Simulation summary

## Mo2S [P4/nmm]
DFT (r2SCAN) results
density: 7.40 g/cm³
energy above competing phases: 247 meV/atom
cohesive energy: 4.98 eV/atom
states at Fermi level: 0.59 per eV per atom